Within transition-state theory on optB88-vdW//r²SCAN+rVV10, SiH3(NSi2H6) adsorbed on Si(100)-2×1:H, with a single H on every dimer atom (in-plane cell area 1.18 nm², pressure of the gas 10 Pa) (remark: not checked against measurements) is found to have a log10 θeq of the intact molecule at 250 °C, neglecting reactions of -8.1.
(cyclopentadienyl)tris(dimethylamido)hafnium adsorbed on pristine W(110) (in-plane cell area 1.13 nm², pressure of the gas 10 Pa) was studied in transition-state theory on optB88-vdW//r²SCAN+rVV10 (remark: not checked against measurements; crowded by its periodic images; the adsorbed molecule has a nearly broken bond), where its log10 θeq of the intact molecule at 250 °C, neglecting reactions equals 0.0.
Within transition-state theory on r²SCAN+rVV10, Mo(CO)6 adsorbed on a full inhibitor layer of hexanethiol (bound by HexSH + OH* → C6H13S* + H2O; 4.5 per nm²), less one molecule per cell, on a-Al2O3 with a surface OH coverage of 7.2 per nm² (in-plane cell area 1.11 nm², pressure of the gas 10 Pa) (remark: not checked against measurements; one patch of a glass that a learned potential made; the slab has a lower form; with estimated vibrations) is found to have a log10 θeq of the intact molecule at 250 °C, neglecting reactions of -8.1.
Tetrakis(ethylmethylamido)hafnium adsorbed on a full inhibitor layer of acetylacetone (enol) (bound by Hacac + OH* → C5H7O2* + H2O; 3.3 per nm²), less one molecule per cell, on a-HfO2 with a surface OH coverage of 6.7 per nm² (in-plane cell area 1.19 nm², pressure of the gas 10 Pa) was studied in transition-state theory on rev-vdW-DF2//r²SCAN+rVV10 (remark: not checked against measurements; crowded by its periodic images; one patch of a glass that a learned potential made; with estimated vibrations), where its log10 θeq of the intact molecule at 250 °C, neglecting reactions equals -9.8.
Acetylacetone (enol) adsorbed on pristine Ru(0001) (in-plane cell area 1.01 nm², pressure of the gas 10 Pa) was studied in transition-state theory on optB88-vdW//r²SCAN+rVV10 (remark: not checked against measurements), where its log10 θeq of the intact molecule at 250 °C, neglecting reactions equals -0.8.
Within transition-state theory on r²SCAN+rVV10, Mo(CO)6 adsorbed on a full inhibitor layer of 2,2,6,6-tetramethyl-3,5-heptanedione (enol) (bound by Hthd + NH2* → C11H19O2* + NH3; 1.7 per nm²) on NH2/NH-terminated amorphous Si3N4 (4.3 NH2/nm², 4.3 NH/nm²) (in-plane cell area 1.16 nm², pressure of the gas 10 Pa) (remark: not checked against measurements; one patch of a glass that a learned potential made; the slab has a lower form; with estimated vibrations) is found to have a log10 θeq of the intact molecule at 250 °C, neglecting reactions of -9.2.
Within transition-state theory on HSE06-D3(BJ)//r²SCAN+rVV10, (cyclopentadienyl)tris(dimethylamido)hafnium adsorbed on dried amorphous SiO2, with strained, exposed Si and 1.4 free OH per nm² (1.45 nm² cell, gas at 10 Pa) (remark: not checked against measurements; one patch of a glass that a learned potential made; the adsorbed molecule has a nearly broken bond; the slab has a lower form) is found to have a log10 θeq of the intact molecule at 250 °C, neglecting reactions of 0.0.
MoO2Br2 adsorbed on a full inhibitor layer of acetylacetone (enol) (bound by Hacac → C5H7O2* + ½ H2; 3.4 per nm²), less one molecule per cell, on bare (100) face of TiN (in-plane cell area 1.78 nm², pressure of the gas 10 Pa) was studied in transition-state theory on optB88-vdW//r²SCAN+rVV10 (remark: not checked against measurements; the adsorbed precursor is ionized, so this holds only at about one per cell; with estimated vibrations), where its log10 θeq of the intact molecule at 400 °C, neglecting reactions equals -5.6.
Hexafluoroacetylacetone (enol) adsorbed on bare Cu(111) (0.88 nm² cell, gas at 10 Pa) was studied in transition-state theory on optB88-vdW//r²SCAN+rVV10 (remark: not checked against measurements), where its log10 θeq of the intact molecule at 250 °C, neglecting reactions equals -11.9.
Within transition-state theory on rev-vdW-DF2//r²SCAN+rVV10, tetrakis(dimethylamido)hafnium adsorbed on a full inhibitor layer of butanethiol (bound by BuSH + OH* → C4H9S* + H2O; 5.2 per nm²), less one molecule per cell, on amorphous InGaZnO4 with 6.9 OH per nm² (1.16 nm² cell, gas at 10 Pa) (remark: not checked against measurements; one patch of a glass that a learned potential made; the slab has a lower form; with estimated vibrations) is found to have a log10 θeq of the intact molecule at 250 °C, neglecting reactions of -11.4.
Mo(C6H6)2 adsorbed on pristine Co(0001) (in-plane cell area 0.84 nm², pressure of the gas 10 Pa) was studied in transition-state theory on r²SCAN+rVV10 (remark: a structure isn't fully relaxed; crowded by its periodic images; the adsorbed molecule has a nearly broken bond), where its log10 θeq of the intact molecule at 250 °C, neglecting reactions equals 0.0.
Within transition-state theory on r²SCAN+rVV10, MoCl5 adsorbed on a full inhibitor layer of acetic acid (bound by AcOH + OH* → C2H3O2* + H2O; 4.1 per nm²), less one molecule per cell, on amorphous TiO2 with 4.1 OH per nm² (1.46 nm² cell, gas at 10 Pa) (remark: not checked against measurements; one patch of a glass that a learned potential made; with estimated vibrations) is found to have a log10 θeq of the intact molecule at 400 °C, neglecting reactions of -6.0.
Within transition-state theory on optB88-vdW//r²SCAN+rVV10, bis(tert-butylimido)bis(dimethylamido)molybdenum adsorbed on a full inhibitor layer of trimethoxy(propyl)silane (bound by Si(nPr)(OMe)3 → SiC5H13O2* + CH2O* + ½ H2; 2.0 per nm²), less one molecule per cell, on pristine Mo(110) (in-plane cell area 1.54 nm², pressure of the gas 10 Pa) (remark: not checked against measurements; it binds more strongly between the inhibitors; rates may be too high at low temperature; with estimated vibrations) is found to have a log10 θeq of the intact molecule at 250 °C, neglecting reactions of -2.8.